{"compound": "V11Co3", "space_group": "P6/mmm, No. 191", "method": "r²SCAN", "remark": "the magnetic order is undecided", "largest local moment [μB]": 0.48, "magnetization [T]": 0.08, "absolute spin polarisation at the Fermi level [%]": 3}
{"compound": "GaTe3Cl4", "space_group": "P1", "method": "DD-r2SCANH with spin-orbit coupling", "theoretical E_g [eV]": 2.37}
{"compound": "Cu3VO4 (copper(I) vanadate)", "space_group": "I-42m, No. 121", "method": "r²SCAN", "volume [Å3/atom]": 11.5}
{"compound": "Mn2PtO6", "space_group": "P42/mnm", "method": "r²SCAN", "magnetization M [Bohr magnetons per atom]": 0.00}
{"compound": "AlTiNS2", "space_group": "C2/m, No. 12", "method": "r2SCAN+rVV10", "formation energy from the elements [eV/atom]": -1.49}
{"compound": "Al2CO (aluminum monoxycarbide)", "space_group": "Pna2_1, No. 33", "system": "(110) facet", "method": "r²SCAN", "surface energy γ [J m⁻²]": 1.82}
{"compound": "Nb6C", "space_group": "P2_1/m, No. 11", "method": "r²SCAN", "volume [Å3/atom]": 16.3}
{"compound": "ZrMn2FeRh4Ga2", "space_group": "C2/m, No. 12", "method": "r²SCAN", "modulus of rigidity [GPa]": 53, "Young's modulus [GPa]": 144}
{"compound": "P2O5 (phosphorus pentoxide)", "space_group": "C2/c, No. 15", "method": "r²SCAN", "density ρ [g cm⁻³]": 2.68, "energy above the lowest-energy combination of other phases [meV per atom]": 41, "E_coh [eV/atom]": 5.05, "experimental value": "P2O5 (phase not stated): cohesive energy 3385.8 kJ/mol, or 5.0131 eV per atom (atomization enthalpy from thermochemical formation enthalpies); P4O10 (phase not stated): density 2300 kg/m³ (298 K)"}
{"compound": "Ti2O3 (titanium(III) oxide)", "space_group": "Cc, No. 9", "method": "r2SCAN+U", "formation energy from the elements [eV/atom]": -3.08, "experimental value": "Ti2O3 (s-A (low-temperature), R-3c): formation enthalpy -1520.8 kJ/mol, or -3.1525 eV/atom (298 K)"}
{"compound": "ThCoC", "space_group": "P42/mmc", "method": "r²SCAN", "largest local moment [μB]": 0.83, "magnetization [T]": 0.00, "absolute spin polarisation at the Fermi level [%]": 0.00, "energy gain of the FM state over the most stable alternative spin configuration [meV per magnetic atom]": -13}
{"compound": "Ni2PtO4", "space_group": "P4122", "method": "r2SCAN+U", "density ρ [g cm⁻³]": 8.16, "energy above the lowest-energy combination of other phases [meV per atom]": 30}
{"compound": "RuV2O5", "space_group": "P21/c", "method": "HSE06", "theoretical E_g (direct) [eV]": 1.31, "density ρ [g cm⁻³]": 5.83}
{"compound": "Ti2VAl", "space_group": "P42/mmc", "method": "r²SCAN", "remark": "the magnetic order is undecided", "largest local moment [μB]": 1.76, "magnetization [T]": 0.07, "absolute spin polarisation at the Fermi level [%]": 3, "energy gain of the FM state over the most stable alternative spin configuration [meV per magnetic atom]": -135}
{"compound": "Be3SiB2", "space_group": "Ia-3, No. 206", "method": "r²SCAN", "bulk modulus B [GPa]": 165}
{"compound": "Ag3Cu4O8", "space_group": "P-1, No. 2", "method": "r²SCAN", "volume [Å3/atom]": 12.2}
{"compound": "BaGeAs2", "space_group": "I-42d, No. 122", "system": "(102) facet", "method": "r²SCAN", "surface energy γ [J m⁻²]": 0.54}
{"compound": "NiRh4Bi5", "space_group": "C2/c", "method": "r2SCAN+rVV10", "magnetization M [Bohr magnetons per atom]": 0.00}
{"compound": "Cu3InAlBi3", "space_group": "P-1, No. 2", "system": "spin-paired calculation", "method": "r2SCAN+rVV10", "formation energy from the elements [eV/atom]": -0.07}
{"compound": "KAu2As", "space_group": "I-42d, No. 122", "method": "HSE06", "theoretical E_g [eV]": 0.91}
{"compound": "CsSnI3 (cesium tin iodide)", "space_group": "Pnma, No. 62", "method": "r²SCAN", "magnetization M [Bohr magnetons per atom]": 0.00}
{"compound": "CaPtH6", "space_group": "R-3m, No. 166", "method": "HSE06", "theoretical E_g [eV]": 3.19}
{"compound": "Y3WN5", "space_group": "P2_1/m, No. 11", "method": "r²SCAN", "density ρ [g cm⁻³]": 6.41, "energy above the lowest-energy combination of other phases [meV per atom]": 7, "E_coh [eV/atom]": 6.46}
{"compound": "MnCu2", "space_group": "I4/mmm, No. 139", "system": "(116) facet", "method": "r²SCAN", "surface energy γ [J m⁻²]": 1.79}
{"compound": "ScHf(CN2)2N", "space_group": "P2_1/m, No. 11", "method": "r2SCAN+rVV10", "magnetization M [Bohr magnetons per atom]": 0.00}
{"compound": "Se2S", "space_group": "C2, No. 5", "method": "HSE06", "theoretical E_g (direct) [eV]": 2.25}
{"compound": "elpasolite-type Cs2KAgF6", "method": "HSE06", "theoretical E_g [eV]": 3.09}
{"compound": "Ga2SeO5", "space_group": "Immm, No. 71", "method": "r2SCAN+rVV10", "volume [Å3/atom]": 11.2}
{"compound": "TlHg3O2F3", "space_group": "P6_3mc, No. 186", "system": "(11-20) facet", "method": "r2SCAN+rVV10", "surface energy γ [J m⁻²]": 0.25}
{"compound": "SrSeS2", "space_group": "P-42_1m, No. 113", "method": "r2SCAN+rVV10", "volume [Å3/atom]": 22.9}
{"compound": "tetragonal MnV2O4", "space_group": "I4_1/amd, No. 141", "method": "r²SCAN", "formation energy from the elements [eV/atom]": -2.48}
{"compound": "ZrNbAl", "space_group": "Cmmm, No. 65", "method": "r²SCAN", "volume [Å3/atom]": 18.6}